[HSE06 hybrid DFT] LaAu5F8 (I-4m2): calculated lowest direct band-gap energy E_dir = 2.157 eV